Simulation summary

## MgZr2Sn (space group I4/mmm, No. 139), neutral antisite Mg on the Sn sublattice (Mg_{Sn}), supercell size: 36 atoms, reference: pure elements
DFT (r2SCAN) results
formation enthalpy: 1.99 eV

## Sc2CrH6 (space group Fm-3m, No. 225), neutral Li interstitial defect (Li_{i}), supercell size: 36 atoms, reference: pure elements
rSCAN results
remark: doubtful: it includes the strain energy of another functional's geometry
formation enthalpy: 0.60 eV

## PbP2O6 (space group P2_1/c, No. 14), neutral vacancy on the P sublattice (V_{P}) (site 1 of 4), supercell size: 72 atoms, reference: pure elements
WC results
remark: doubtful: it includes the strain energy of another functional's geometry
formation enthalpy: 10.17 eV

## Sc4Ga2CN (space group P-3m1, No. 164), neutral antisite Ga on the Sc sublattice (Ga_{Sc}) (next to 3 C), supercell size: 32 atoms, reference: pure elements
BLYP results
remark: doubtful: it includes the strain energy of another functional's geometry
formation enthalpy: 2.00 eV

## LaAs5 (space group P2_1/m, No. 11), neutral vacancy on the La sublattice (V_{La}), supercell of 36 atoms, under arsenic-rich conditions
SevenNet-0 (machine-learned potential) results
remark: doubtful: it relaxed to a cell whose proportions differ from the given one's by over 8%
formation enthalpy: 0.90 eV

## RuRh3Co2Al6 (space group P4/mmm, No. 123), neutral vacancy on the Co sublattice (V_{Co}), supercell size: 48 atoms, reference: pure elements
PET-OMat-S (machine-learned potential) results
formation enthalpy: 1.41 eV

## KRbU2O6 (space group Fm-3m, No. 225), neutral vacancy on the Rb sublattice (V_{Rb}), supercell size: 40 atoms, reference: pure elements
hybrid DFT (HSE06) results
remark: doubtful: it includes the strain energy of another functional's geometry
formation enthalpy: 3.33 eV

## Nb3Ru (space group P4/mmm, No. 123), neutral antisite Ru on the Nb sublattice (Ru_{Nb}) (next to 4 Nb and 4 Ru), supercell of 32 atoms, under ruthenium-rich conditions
DFT (PBEsol) results
formation enthalpy: 0.54 eV

## Fe5Co2Ni (space group I4/mmm, No. 139), neutral antisite Ni on the Co sublattice (Ni_{Co}), supercell size: 32 atoms, reference: pure elements
DFT (r2SCAN) results
formation enthalpy: 0.55 eV

## Ce5Fe2B6 (space group R-3m), neutral N interstitial, 52-atom cell, from the pure elements
DFT (PBEsol) results
formation enthalpy: -1.62 eV

## YNb2Al4 (space group I4/mmm, No. 139), neutral antisite Y on the Al sublattice (Y_{Al}), supercell size: 28 atoms, reference: pure elements
DFT (PBEsol) results
formation enthalpy: 2.23 eV

## IrNi2CuAl4 (space group Pmm2, No. 25), neutral antisite Cu on the Ir sublattice (Cu_{Ir}) (next to 8 Al, 3 Cu and 3 Ir), supercell size: 32 atoms, reference: pure elements
DFT (r2SCAN) results
formation enthalpy: 1.47 eV